Relaxed structures from a DFT study of HfCp(NMe2)3 adsorbed on α-quartz SiO2(0001) with 9.7 geminal silanols per nm²

They can include metastable forms and reference structures, such as a clean host or a free molecule. Learned potentials proposed many of the starting structures, and made any amorphous part.

A slab (C11H51HfN3O84Si35), relaxed in r2SCAN+rVV10 with the first 56 atoms held:
185
Lattice="12.8783 0 0 -6.4392 11.153 0 0 0 33" pbc="T T F"
O 4.898 0.035 5
H 0.004 0.703 5.009
O 0.299 1.628 5
H 8.283 2.296 5.009
O 8.578 3.221 5
H 3.683 3.89 5.009
O 3.978 4.815 5
H -0.916 5.483 5.009
O -0.621 6.408 5
H 7.363 7.076 5.009
O 7.658 8.001 5
H 2.764 8.669 5.009
O 3.058 9.595 5
H -1.836 10.263 5.009
H 6.634 0.006 5.192
H 2.035 1.599 5.192
H 10.314 3.192 5.192
H 5.714 4.786 5.192
H 1.115 6.379 5.192
H -3.485 7.972 5.192
H 4.794 9.565 5.192
O 7.541 0.274 5.441
O 2.942 1.867 5.441
O -1.658 3.46 5.441
O 6.621 5.053 5.441
O 2.022 6.647 5.441
O -2.578 8.24 5.441
O 5.701 9.833 5.441
Si 4.106 0.968 6.098
Si -0.493 2.562 6.098
Si 7.786 4.155 6.098
Si 3.187 5.748 6.098
Si -1.413 7.341 6.098
Si 6.866 8.935 6.098
Si 2.267 10.528 6.098
O 9.677 0.513 6.697
O 5.077 2.107 6.697
O 0.478 3.7 6.697
O 8.757 5.293 6.697
O 4.157 6.887 6.697
O -0.442 8.48 6.697
O -5.042 10.073 6.697
O -0.869 1.538 7.291
O 7.41 3.131 7.291
O 2.81 4.724 7.291
O -1.789 6.317 7.291
O 6.49 7.911 7.291
O 1.891 9.504 7.291
O -2.709 11.097 7.291
Si 10.744 0.739 7.89
Si 6.144 2.333 7.89
Si 1.545 3.926 7.89
Si -3.054 5.519 7.89
Si 5.224 7.113 7.89
Si 0.625 8.706 7.89
Si -3.974 10.299 7.89
O 6.627 0.918 8.489
O 2.019 2.501 8.473
O 10.295 4.098 8.483
O 5.699 5.698 8.494
O 1.097 7.285 8.484
O -3.495 8.881 8.487
O 4.774 10.473 8.488
O 10.067 1.572 9.098
O 5.459 3.169 9.089
O 0.872 4.757 9.098
O 9.146 6.352 9.095
O 4.54 7.955 9.094
O -0.044 9.547 9.099
O -4.668 11.128 9.088
Si 1.726 1.471 9.682
Si 10.016 3.067 9.697
Si 5.422 4.659 9.702
Si 0.827 6.252 9.696
Si -3.77 7.846 9.696
Si 4.506 9.448 9.708
Si -0.08 11.042 9.706
O 0.267 1.693 10.336
O 4.901 0.107 10.371
O 8.557 3.268 10.358
O 3.963 4.87 10.363
O -0.634 6.446 10.357
O 7.654 8.05 10.365
O 3.074 9.682 10.418
O 7.494 0.129 10.833
O 2.853 1.696 10.815
O -1.729 3.312 10.825
O 6.557 4.884 10.832
O 1.964 6.494 10.821
O -2.632 8.074 10.822
O 5.662 9.681 10.816
Si 4.172 1.047 11.467
Si -0.423 2.622 11.466
Si 7.851 4.181 11.491
Si 3.264 5.806 11.479
Si -1.334 7.38 11.474
Si 6.956 8.993 11.477
Si 2.348 10.614 11.53
O 5.191 2.192 11.956
O 0.655 3.714 11.967
O 8.923 5.272 12.003
O 4.345 6.89 11.987
O -0.252 8.463 11.976
O -4.843 10.08 11.978
O 9.834 0.555 12.082
O 3.751 0.204 12.786
O -0.847 1.782 12.774
O 7.404 3.332 12.788
O 2.814 4.975 12.79
O -1.78 6.54 12.782
O 6.512 8.156 12.788
O 1.874 9.756 12.817
Si 10.815 0.873 13.339
Si 6.12 2.47 13.262
Si 1.563 4.065 13.263
Si -3.033 5.645 13.279
Si 5.27 7.24 13.271
Si 0.639 8.823 13.282
Si -3.93 10.442 13.267
O 5.161 10.736 13.938
O 6.717 1.157 13.959
O 2.306 2.819 13.98
O -2.295 4.411 14.021
O 6.019 5.998 13.986
O 1.404 7.583 13.99
O -3.187 9.189 13.978
H 6.279 0.295 14.068
H -3.598 8.317 14.148
H 4.745 9.87 14.121
H 1.9 1.949 14.165
H 5.618 5.117 14.157
H 0.997 6.712 14.173
H -1.286 9.449 14.247
H -5.82 11.124 14.236
O 1.575 0.168 14.283
H 4.288 3.235 14.286
O 5.243 3.422 14.275
H 10.194 3.547 14.271
H -0.318 4.769 14.255
O 0.637 4.962 14.273
H 7.973 6.393 14.252
O 8.93 6.576 14.272
H 3.392 7.953 14.264
O 4.35 8.132 14.291
O -0.334 9.662 14.295
O 10.024 1.747 14.452
H 9.604 1.341 15.254
H -0.067 2.251 15.454
H 2.723 10 15.531
H 8.262 4.418 15.557
H 7.735 2.799 16.021
H 7.094 0.171 16.175
H -1.058 3.518 16.183
H 4.25 10.4 16.344
C -0.353 2.717 16.409
C 8.078 3.756 16.413
C 3.171 10.33 16.48
H 0.385 0.2 16.772
H 0.558 3.164 16.834
H -2.829 5.509 16.766
N 9.063 0.457 16.897
H 7.254 4.208 16.988
C 7.625 0.339 17.116
N 9.277 3.597 17.211
H 2.964 9.54 17.218
N -0.947 1.747 17.307
H 7.217 1.251 17.563
C 9.804 4.881 17.634
C 0.017 0.726 17.664
H 0.952 10.654 17.789
Hf 10.034 1.893 18.021
H 0.896 1.155 18.169
H -2.155 4.757 18.215
H 9.086 5.441 18.254
H 6.015 11.133 18.328
H 8.109 0.192 19.943
H 4.246 10.617 20.042
C 10.309 0.473 20.139
C 8.947 0.857 20.082
C 8.878 2.259 20.247
H 7.98 2.859 20.247
C 11.083 1.638 20.334
H -0.719 1.682 20.405
C 10.201 2.743 20.398
H 10.485 3.775 20.545
